Simulation summary

## metathesis reaction NbCl$_5$ + Al(CH$_3$)$_3$ → Nb(CH$_3$)Cl$_4$ + Al(CH$_3$)$_2$Cl in the gas phase
transition-state theory with Eckart tunneling on ωB97M-V//ωB97X-D3(BJ) results
remark: not checked against measurements; in ωB97M-V at 300 °C it's limited by collisions, so only an upper bound; overstated, as the saddle lies below the reactants
log10 of the rate constant in cm³ molecule⁻¹ s⁻¹ (100 °C, high-pressure limit): -9.5
log10 of the rate constant in cm³ molecule⁻¹ s⁻¹ (200 °C, high-pressure limit): -9.5
log10 of the rate constant in cm³ molecule⁻¹ s⁻¹ (300 °C, high-pressure limit): -9.6
log10 of the rate constant in cm³ molecule⁻¹ s⁻¹ (400 °C, high-pressure limit): -10.0

## reaction of BCl$_3$ with Si$_2$H$_6$ to form BCl$_2$SiH$_3$ and SiH$_3$Cl in the gas phase
transition-state theory with Eckart tunneling on CCSD(T)//ωB97X-D3(BJ) results
remark: not checked against measurements
log10 of the rate constant in cm³ molecule⁻¹ s⁻¹ (100 °C, high-pressure limit): -38.3
log10 of the rate constant in cm³ molecule⁻¹ s⁻¹ (200 °C, high-pressure limit): -33.3
log10 of the rate constant in cm³ molecule⁻¹ s⁻¹ (300 °C, high-pressure limit): -29.9
log10 of the rate constant in cm³ molecule⁻¹ s⁻¹ (400 °C, high-pressure limit): -27.6